Q: What does r2SCAN give for an isolated Te solute atom in Hf4N3 (space group R3m)?
A: The heat of solution of Te on Hf's site is 0.65 eV, the heat of solution of Te on Hf's site at saturation is 1.95 eV and the change of volume by one atom of Te on Hf's site is 7.2 Å³.